Computed values

Within PBE, T2-W5SiB2 is found to have a density of 15.71 g/cm³, a decomposition energy ΔEd (compound minus competing phases) of -8 meV atom⁻¹, a cohesive energy of 7.65 eV/atom and an electronic density of states at the Fermi level N(EF) of 0.53 per eV per atom. Na(HF)2F·H2O [C2, no. 5] was studied in r²SCAN+rVV10, where its density equals 1.88 g/cm³ and its cohesive energy equals 3.57 eV/atom. Na4Fe3F12 [P1, no. 1] was studied in r²SCAN+U, where its density equals 3.38 g/cm³ and its decomposition energy ΔEd (compound minus competing phases) equals 15 meV atom⁻¹. Li3GdRh5B [P2/m, no. 10] was studied in r2SCAN, where its density equals 8.46 g/cm³, its cohesive energy equals 4.51 eV/atom and its electronic density of states at the Fermi level N(EF) equals 0.48 per eV per atom.